{"formula": "pristine (111) facet of Ir", "case": "ordered monolayer of the phosphonic acid C12H11O3P (R-PO(OH)2 → RPO3H* + ½ H2, R = biphenyl-4-yl), grafting density 4.49 molecules/nm², 2 per simulation cell", "xc": "rev-vdW-DF2", "remark": "this kind of calculation missed its lab check; such tilts were far too large", "mean chain tilt from the substrate normal [deg]": 16.5}
{"formula": "pristine (111) facet of Rh", "case": "ordered monolayer of the sulfonic acid C4H10O3S (R-SO3H → RSO3* + ½ H2, R = butyl), grafting density 4.6 molecules/nm², 2 per simulation cell", "xc": "rev-vdW-DF2", "remark": "this kind of calculation missed its lab check; such tilts were far too large", "mean chain tilt from the substrate normal [deg]": 37}
{"formula": "pristine (0001) facet of Ti", "case": "ordered monolayer of the amine C8H19N (R-NH2 → RNH2*, R = octyl), grafting density 3.85 molecules/nm², 2 per simulation cell", "xc": "rev-vdW-DF2", "remark": "this kind of calculation missed its lab check; r2SCAN+rVV10's magnetism here may be an artefact; such tilts were far too large; without spin, though the layer may be magnetic", "mean chain tilt from the substrate normal [deg]": 50}
{"formula": "pristine (100) facet of Cu", "case": "ordered monolayer of the phosphonic acid C6H2F5O3P (R-PO(OH)2 → RPO3H* + ½ H2, R = pentafluorophenyl), grafting density 3.94 molecules/nm², 2 per simulation cell", "xc": "rev-vdW-DF2", "remark": "this kind of calculation missed its lab check; such tilts were far too large", "mean chain tilt from the substrate normal [deg]": 17}
{"formula": "uncovered β-Ga2O3 (010) surface", "case": "ordered monolayer of the amine C18H39N (R-NH2 → RNH2*, R = octadecyl), grafting density 4.37 molecules/nm², 3 per simulation cell", "xc": "rev-vdW-DF2", "remark": "this kind of calculation missed its lab check; such tilts were far too large; includes a rearrangement of the surface", "mean chain tilt from the substrate normal [deg]": 40}
{"formula": "bare (110) surface of RuAl", "case": "ordered monolayer of the thiol C11H22S (R-SH → RS* + ½ H2, R = undec-10-enyl), grafting density 3.19 molecules/nm², 2 per simulation cell", "xc": "rev-vdW-DF2", "remark": "this kind of calculation missed its lab check; r2SCAN+rVV10's magnetism here may be an artefact; such tilts were far too large", "mean chain tilt from the substrate normal [deg]": 54.5}